1. K₂MgCl₂I₂ (I4/mmm): optB88-vdW conduction-band effective mass 0.46 m_e
2. GeBi₂Se₄, freestanding sheet: HSE06 theoretical energy band gap 0.37 eV
3. SrLaZn₂Si₂ (Pmma): r2SCAN DOS near E_F (about ±0.4 eV) 0.464 states/eV per atom, energy difference ΔE with respect to the P-3m1 ordered configuration 23.06 meV atom⁻¹
4. Ga₂TeS (P4/mmm), pressure: 4 GPa: r2SCAN DOS near E_F (about ±0.2 eV) 0.314 states/eV per atom, Fermi-surface average of v_F 9.465 10⁵ m/s
5. Ta₂CoAl₃ (R-3m): RPA@r2SCAN E_form -0.39 eV per atom
6. Ta₃NiO₈ (Cm): MACE-MPA-0 (machine-learned potential) (remark: without LO-TO splitting) highest-frequency Γ mode without LO–TO splitting 914 cm⁻¹
7. Ni₂CuSn₄ (R-3m): MACE-MPA-0 (machine-learned potential) E_form -0.15 eV per atom
8. SmNiRuGe2 (I-4m2): PBEsol transverse sound velocity v_t of the polycrystalline aggregate 2.727 km/s, elastic-constant Debye temperature T_D 350.9 K
9. Na2CN2 (C2/m), +2% biaxial strain in the (001) plane: TASK hole eff. mass (directional harmonic avg.) 2.720 m_e
10. SbNiF6 (R-3), at 4.5 GPa: PBEsol V/N 12.2 Å³/atom
11. ZrCuSn (Pnma): PBEsol E_form -0.46 eV per atom
12. NaCuS (Pnma), fixed AgCuS cell: PBEsol nearest-neighbor distance averaged over all atoms 2.451 Å, mean Na-site bond distance (CN = 2) 2.907 Å